Simulation summary

Fe5Al8 in I-43m, no. 217, Zn_Al (11-fold site), 1 out of 16 / r²SCAN / lattice parameter a 8.775 Å / average bond length at the dopant site (11 nearest neighbors) 2.643 Å / relative change in volume per atom -0.019 %
CaHgBr2 in R-3m, no. 166 / HSE06 / lattice parameter a 4.264 Å / lattice parameter c 35.67 Å / mass per unit volume 3.551 g/cm³ / mean nearest-neighbour distance 3.249 Å / min. internuclear distance 2.911 Å
Zn4SSe2Te in Cm, no. 8, Cl_S, 1 out of 4 / r²SCAN / lattice parameter a 13.46 Å / b-axis lattice constant 4.105 Å / lattice parameter c 7.005 Å / average bond length at the dopant site (4 nearest neighbors) 2.610 Å / relative change in volume per atom 2.345 %
TiAl3-type TaPd3 / r²SCAN / lattice parameter a 3.894 Å / lattice parameter c 8.009 Å [experimental value: a = 3.89 Å (TiAl3 type (DO22))]